| Compound | Case | Functional | Remark | Frozen-atom removal energy (to take neutral HfF5 far away with every atom frozen) [eV] |
|---|---|---|---|---|
| reconstructed bare monoclinic HfO₂(001) with O then replaced by 2 F at 8.5 per nm² | recoil ejection of HfF5 from the surface, kick away from the surface along its normal, on HfF₅ as a whole incl. bridging ligands, 1 Hf-O, 1 Hf-F and 5 F-Hf anchoring bonds, Hf 1.57 Å below the topmost atom, 1.06 nm² cell, 0 K | HSE06 on r2SCAN geometries | not checked against measurements | 13.92 |